| formula | space group | method | density of states within about 0.2 eV of the Fermi level [states/eV per atom] |
|---|---|---|---|
| Sc₂Ru₂Al | Immm | HSE06 hybrid DFT | 0.439 |
| BaInGa₂Ge | Imm2 | HSEsol | 0.231 |